Simulation summary

When the reaction cyclo[CCCH2CH2CCHCH2CH]* → cyclo[CCCH2CH2CCCH2CH]* + H* on Ru(0001) is calculated with harmonic transition-state theory on r²SCAN+rVV10//rev-vdW-DF2 (remark: the same calculation in rev-vdW-DF2 missed its lab check on barriers), the log₁₀ of the forward rate constant k_f (s⁻¹) at 200 °C is 11.8, the log₁₀ of the forward rate constant k_f (s⁻¹) at 300 °C is 12.1, the log₁₀ of the forward rate constant k_f (s⁻¹) at 400 °C is 12.3 and the log10 of the backward rate constant in site⁻¹ s⁻¹ at 300 °C and unit coverages is 7.0.
We ran optB88-vdW//rev-vdW-DF2 on the reaction CH2NC* → CH2* + CN* on Si-terminated MnP-type RhSi(011) (axes b < a < c) (remark: the same calculation in rev-vdW-DF2 missed its lab check) and found that its forward activation barrier from the adsorbed reactant is 1.30 eV.
When an O atom (neighbours Ga at 1.82 Å (which has 4 O), Ga at 1.89 Å (4 O), Ga at 2.11 Å (5 O); 2.31 Å from the defect) at an O vacancy (charge +2; the missing O was bonded to 4 Ga; nearest metals Ga at 2.1 Å, Ga at 2.2 Å, Ga at 2.3 Å, Ga at 2.4 Å and Ga at 3.3 Å) in amorphous Ga2O3 (a-Ga2O3) is calculated with r²SCAN ΔSCF (remark: not checked against measurements; a learned potential made the glass; without the cell's charged background, about 0.2 eV higher per unit of positive charge), the O 1s BE shift vs. mean O BE of the defect-free film is 0.49 eV.
When the gas-phase reaction Sc(NCO)3 → Sc(NCO)2 + NCO is calculated with a collision-limit estimate on r²SCAN-D4//PBE0-D3(BJ) (remark: not checked against measurements), the log10 of an upper bound on the high-pressure rate constant in s⁻¹ at 200 °C is -36.4, the log10 of an upper bound on the high-pressure rate constant in s⁻¹ at 300 °C is -26.7 and the log10 of an upper bound on the high-pressure rate constant in s⁻¹ at 400 °C is -19.9.
When Cu at the Σ13 (510)[001] symmetric tilt grain boundary in bcc Mo (one solute atom per 0.76 nm²) is calculated with r2SCAN (remark: this method missed its lab check), the lowest segregation energy, referenced to a substitutional site in bulk Mo (negative values favour segregation) is -1.02 eV.
When the gas-phase reaction GaH2(hmds) → GaH + SiMe3(NHSiMe3) (hmds: bis(trimethylsilyl)amido) is calculated with transition-state theory on ωB97M(2)//PBE0-D3(BJ) (remark: not checked against measurements), the log10 of the high-pressure-limit unimolecular rate constant k∞ in s⁻¹ at 200 °C is -14.1, the log10 of the high-pressure-limit unimolecular rate constant k∞ in s⁻¹ at 300 °C is -9.4 and the log10 of the high-pressure-limit unimolecular rate constant k∞ in s⁻¹ at 400 °C is -6.0.
When the reaction AlH(CH3)2Br* → AlH(CH3)Br* + CH3* on Al/Sc-terminated Al3Sc(111) is calculated with optB88-vdW//rev-vdW-DF2 (remark: the same calculation in rev-vdW-DF2 missed its lab check; only an estimate, as no saddle converged; further bonds break past the saddle), the forward activation barrier from the adsorbed reactant is 1.04 eV.
We ran rev-vdW-DF2 on r²SCAN+rVV10 geometries on the reaction Hf-O + H2O → Hf-OH + H-O of one molecule with one Hf-O bond in amorphous HfAl2O5 (at one 2.07 Å bond picked for a low transition state, with the attacked Hf bonded to 7 O, and the leaving O to 2 Al and 1 Hf at angles of 103° and 104° to the bond) (remark: barely checked against measurements; a learned potential made the glass; other bonds change too; probably about 0.2 eV too low, to judge by coupled cluster on molecules; the search is unsure in glasses with a metal; the attacked bond doesn't fully break; includes a lasting rearrangement of the glass) and found that its energy of the activated complex relative to the free gas and the bare glass is 0.42 eV.
When reacted C2H4 (turned into C2H5 (with H from the slab, on Si)) on Si0.5Ge0.5(100)-(2×1), with one H on each dimer atom (coverage 0.82 per nm²) is calculated with r²SCAN on r²SCAN+rVV10 geometries (remark: one random arrangement of the alloy; other products may be lower), the adsorbate-induced vacuum level shift relative to the adsorbate-free surface is -0.20 eV.
When an O vacancy with 2 N in place of 2 O beside it near the interface of amorphous Al2O3 on bixbyite In2O3(001) (0.0 Å into the bixbyite In2O3 from interface 1) is calculated with HSE06 (remark: one site in one model; includes a wider rearrangement of the stack; not checked against measurements), the passivation reaction energy (negative if exothermic) exchanging atoms with N2 molecules and O2 molecules (Fermi level at mid-gap of bixbyite In2O3) is 2.40 eV.
We ran r²SCAN+rVV10 on the reaction Ti-O + HF → Ti-F + H-O of one molecule with one Ti-O bond in non-crystalline TiO2 (at one 1.78 Å bond picked for a low transition state, with the attacked Ti bonded to 5 O, and the leaving O to 2 Ti at an angle of 131° to the bond, with the molecule beside it, before it reacts) (remark: a learned potential made the glass; other bonds change too) and found that its net Bader charge of the titanium atom under attack is 2.30 e, its leaving O Bader charge is -1.13 e, its Bader charge q of the F from the incoming molecule is -0.80 e and its Bader charge on the transferred H atom is 0.75 e.
When a Sn atom (bonded to 4 Cl, and to N of the surface) of intact adsorbed SnCl4 on β-Si3N4(0001) with 6.0 NH2 and 6.0 NH per nm² (coverage 0.67 per nm²) is calculated with HSE06 ΔSCF on r²SCAN+rVV10 geometries (remark: not checked against measurements; less sure, as electrons probably drifted into a level that the hole pulls down), the ΔBE(Sn 3d5/2) vs. gas-phase SnCl4 (reference Sn bonded to 4 Cl) is -3.12 eV.